Computed values

gas-phase dissociative electron attachment e⁻ + GeCl3(NMe2) → GeCl2(NMe2)⁻ + Cl
functional: B2GP-PLYP-D3(BJ)//ωB97X-D3(BJ)
remark: not checked against measurements
thermochemical threshold at 0 K: 0.76 eV

Mo (molybdenum) (Im-3m), unsupported 0.67-nm-thick nanosheet with (110) faces, made, thickness: 3 atomic layers, top-side adsorbate: ordered F at 7.1 atoms/nm², temperature: 300 K, transport direction: [001]
functional: PBEsol on rescaled r²SCAN geometries
remark: not checked against measurements
ballistic conductance per unit width at E − E_F = -0.2 eV: 11.3 G₀/nm
ballistic conductance per unit width at E − E_F = -0.1 eV: 10.1 G₀/nm
ballistic conductance per unit width at E − E_F = +0.1 eV: 9.55 G₀/nm
ballistic conductance per unit width at E − E_F = +0.2 eV: 10.6 G₀/nm

vacuum-separated ZrO2 (011) slab containing 7 cation planes and constructed from the nonpolar orthorhombic structure (space group Pbcn), bare slab, Miller indices for a 5.0 × 5.6 × 5.2 Å cell
functional: one-shot HSE06 on r²SCAN+rVV10 orbitals and geometries
remark: not checked against measurements; the Pbcn crystal isn't quite a minimum; the film left that phase as it relaxed, and what it became depends on the search
surface excess energy per unit area relative to the parent crystal, averaged over both sides: 1.537 J/m^2
energy measured from that of the bulk P21/c monoclinic structure: 635.3 meV per cation

SiCl4/(2×2)-O/Ir(111) with a quarter monolayer of fcc-site O, coverage 0.98 per nm², reacted: split into SiCl3 (on Ir and O) and Cl (on Ir), 1 Si-Cl bond opened
functional: r²SCAN+rVV10
remark: not checked against measurements; other products may be lower
reactive adsorption energy relative to the gas-phase molecule (negative = exothermic): -2.17 eV

W(110) (clean surface), inhibitor layer of pinacolborane (bound by HBpin → BC6H12O2* + ½ H2), in-plane cell area 1.48 nm², areal density of 0.7 molecules/nm²
functional: r²SCAN+rVV10
remark: this form may be reached only by further steps
surface work function: 3.91 eV

reaction [Si(OH)4] + C3H6O3 ⇌ [Si(C3H5O3)(OH)3] + H2O in aqueous solution, ligand, in any protonation state: L-lactate
functional: ωB97M-V/C-PCM//B3LYP-D4 with no outer waters
remark: not checked against measurements, and ωB97M-V/SMD's mean absolute error on binding constants is 8.1 log units
log K at 25 °C: -2.1

a 5-atom Sb cluster on bare α-Al2O3(0001), lowest form found, unreacted with the surface
functional: PBEsol
remark: the same calculation in r2SCAN+rVV10 missed its lab check; the flat form isn't level
per-atom dissociation energy of the supported cluster into isolated adatoms: 1.52 eV
detachment energy of one atom to an isolated adatom: 1.10 eV
per-atom atomization energy of the supported cluster, to free atoms and the bare surface: 2.69 eV
E_3 + E_2 − E_N (adsorbed clusters, N the total number of atoms): 0.98 eV

Ga-substituted polar orthorhombic ZrO2 with Ga on 6.25% of cation sites and 1.56% of the O sites vacant to compensate it, zero pressure, one Zr30Ga2O63 SQS
functional: r²SCAN+rVV10
remark: not checked against measurements
one third of the trace of the optical dielectric tensor: 4.98